Formula  Symmetry  Case  Theory  Calculated direct band gap [eV]  measured
CsCl-type TlI  Pm-3m  (110) surface, 8.9 Å film  HSE06@PBE  2.614  bulk TlI (Cmcm): band gap = 2.79 eV